Calculated properties

crystal	system	method	remark	result
bare TiN(100) slab	reaction [C6H18NSi2]* + Ru(EtCp)2 → EtCp* + [C6H18NSi2]Ru(EtCp)* (Ru(EtCp)2 = bis(ethylcyclopentadienyl)ruthenium) at a full inhibitor layer of hexamethyldisilazane (bound by SiMe3(NHSiMe3) → Si2C6H18N* + ½ H2; 1.7 per nm²), less one molecule per cell,, 1.78 nm² cell, gas at 10 Pa	transition-state theory on optB88-vdW//r²SCAN+rVV10	not checked against measurements; from a constrained structure, not a true saddle; its electronic state is in doubt; with estimated vibrations	log10 of the rate constant from the adsorbed state in s⁻¹ at 250 °C -18.8
surface step SiH4* + F* → SiH3* + HF* on an Mo(110) slab carrying 7.1 preadsorbed F atoms per nm²	1.12 nm² cell	r²SCAN+rVV10//rev-vdW-DF2	not checked against measurements; the layer rearranges into a higher form than its reference, and a lower one may exist; an adsorbed state may be short-lived; it may split as it lands	ΔE_r (each adsorbed species calculated separately) 1.11 eV
adsorbate-free Ru (0001) facet	F atom (bonded to 3 Ru of the surface; one of 3 alike) of the adsorbed product of the step WF4* → WF3* + F* (earlier: WF6 dissociates at its bond to F, then the fragment gives F to the face), coverage 0.99 per nm²	RPBE ΔSCF on r²SCAN+rVV10 geometries	not checked against measurements; the product may have lower forms	F 1s XPS chemical shift referenced to F bonded to W in the free WF6 molecule after addition of the adsorbate-free surface's work function -5.08 eV
rutile TiO2 supercell of 16 formula units containing 1 oxygen vacancy and 2 N substituting for O	lowest arrangement found, stress-free, space group Cm, the ideal rutile cell's axes a ≤ b	DFT (PBEsol)	not checked against measurements; the cell is polar, so this may be a frozen ferroelectric's response; undoped rutile TiO2 comes out much too soft; includes local shifts around the defects	point-charge polarization with formal ionic charges 12.8 μC/cm2
gas-phase reaction NH3 + cyclo[OSiH2OSiH2OSiH2OSiH2] → NH2SiH2OSiH2OSiH2OSiH2OH	second reactant: a molecular model of a siloxane ring of four Si; surface modeled: silica	ωB97X-D3(BJ)	-	ΔS‡(298 K, 1 bar) relative to separated reactants on the singlet surface -161.6 J/(mol K); zero-point energy of the singlet transition state relative to the separated reactants 7.6 kJ/mol
m-HfO2	hydrogen in an interstitial position complexed with fluorine in an interstitial position, charge -1, spin 1/2, about C1 symmetry, nucleus: Hf with 7 O at 2.07 to 2.25 Å, 3.19 Å from the atom with the most spin	PBEsol on HSE06 geometries	hardly checked against measurements for such a metal; this charge is never the stable one; the orbital term is left out, and may be large; the isotropic part lacks core polarization	¹⁷⁷Hf isotropic hyperfine parameter a_iso -10.6 MHz; ¹⁷⁷Hf dipolar HFC A_dip (A∥ = A_iso + 2A_dip) 5.21 MHz
β-Si3N4	silicon vacancy, charge -3, spin 1/2, about Cs symmetry, nucleus: N with 3 Si at 1.73 Å, 2.81 Å from the atom with the most spin	hybrid DFT (HSE06)	-	atomic p spin population ρ_p (PAW sphere) 0.009 electrons
RuCpEt(CO)2 adsorbed on bare β-Mo2N(001)	coverage 0.69 per nm², intact	vdW-DF2	the same calculation in r2SCAN+rVV10 missed its lab check; partly dissociated, with a bond stretched by over 18%; the surface is metastable, as it has a lower form	ΔE_ads (negative means binding) -1.34 eV